* Rb2TlI3 (space group Immm): r2SCAN+SOC calculated band gap 3.2 eV
* Mg₂Sc₂MoWO₈ (space group C2/m, monoclinic), +1.5% uniaxial strain along [010], other dimensions held: r2SCAN meta-GGA (remark: not the ground state) largest spin moment on one atom 1.591 μB, energy relative to the unstrained cell 2.413 meV/atom, uniaxial stress, positive in tension 4.389 GPa
* TiZrBi (space group I4/mmm, tetragonal): DFT-LDA density of states within about 0.2 eV of the Fermi level 1.188 states/eV per atom
* ordered In₀.₅Ga₀.₅Te (space group P3m1, trigonal): r2SCAN+D3(BJ) volume 33 Å³/atom
* ScNi4Ga (space group Cmmm): r2SCAN meta-GGA volume 13 Å³/atom
* NbAgCo₃Ni (space group R3m, rhombohedral), +1.5% biaxial strain in the (0001) plane, other dimensions held: DFT (PBEsol) density of states within about 0.2 eV of the Fermi level 1.105 states/eV per atom, spin polarisation near the Fermi level -46.35 %, largest spin moment on one atom 0.955 μB, energy relative to the unstrained cell 8.958 meV/atom, mean in-plane stress, positive in tension 7.395 GPa
* aluminium diboride (AlB₂) (space group P6/mmm, hexagonal): DFT (PBEsol) volume 8 Å³/atom
* LuTaS4 (space group C2/c): r2SCAN+SOC calculated smallest direct gap 0.928 eV